Calculated properties

Formula	Symmetry	System	Functional	Remark	Result
TlZnF3	Pm-3m	-	PET-MAD-S 1.6 (machine-learned potential)	-	isotropic average of the lattice thermal conductivity tensor at 300 K 2.136 W/mK; average lattice thermal conductivity of the isotopically pure crystal at 300 K 2.145 W/mK
AgInSeTe	I2$_1$2$_1$2$_1$	-	PET-OMat-S (machine-learned potential)	-	isotropic average of the lattice thermal conductivity tensor at 300 K 1.168 W/mK; average lattice thermal conductivity of the isotopically pure crystal at 300 K 1.171 W/mK
SiSSe	Cmmm	at 8 GPa	PET-MAD-S 1.6+D3(BJ) (machine-learned potential)	-	isotropic average of the lattice thermal conductivity tensor at 300 K 15.91 W/mK; average lattice thermal conductivity of the isotopically pure crystal at 300 K 17.15 W/mK
InAlN2	R-3m	at 3 GPa	DFT-PBEsol	doubtful	isotropic average of the lattice thermal conductivity tensor at 300 K 14.56 W/mK; c-axis lattice thermal conductivity at 300 K 14.65 W/mK; average lattice thermal conductivity of the isotopically pure crystal at 300 K 14.58 W/mK
rubidium yttrium telluride (RbYTe$_2$)	P6$_3$/mmc	-	PET-MAD-S 1.6 (machine-learned potential)	-	isotropic average of the lattice thermal conductivity tensor at 300 K 2.696 W/mK; κ$_L$ perpendicular to c at 300 K 3.226 W/mK; c-axis lattice thermal conductivity at 300 K 1.637 W/mK; average lattice thermal conductivity of the isotopically pure crystal at 300 K 2.726 W/mK
MgZnO2	P-3m1	-0.5% uniaxial strain along [0001]	PET-OMat-S (machine-learned potential)	-	isotropic average of the lattice thermal conductivity tensor at 300 K 5.395 W/mK; κ$_L$ perpendicular to c at 300 K 5.991 W/mK; c-axis lattice thermal conductivity at 300 K 4.204 W/mK; average lattice thermal conductivity of the isotopically pure crystal at 300 K 5.481 W/mK
Mg3BN3	P4/mmm	-3% biaxial strain in the (001) plane	PET-MAD-S 1.6 (machine-learned potential)	-	isotropic average of the lattice thermal conductivity tensor at 300 K 23.15 W/mK; κ$_L$ perpendicular to c at 300 K 27.59 W/mK; c-axis lattice thermal conductivity at 300 K 14.29 W/mK; average lattice thermal conductivity of the isotopically pure crystal at 300 K 24.08 W/mK
zinc aluminum selenide (ZnAl$_2$Se$_4$)	I$\bar{4}$2m	-	PET-OMat-S+D3(BJ) (machine-learned potential)	-	isotropic average of the lattice thermal conductivity tensor at 300 K 8.655 W/mK; κ$_L$ perpendicular to c at 300 K 9.411 W/mK; c-axis lattice thermal conductivity at 300 K 7.142 W/mK; average lattice thermal conductivity of the isotopically pure crystal at 300 K 9.046 W/mK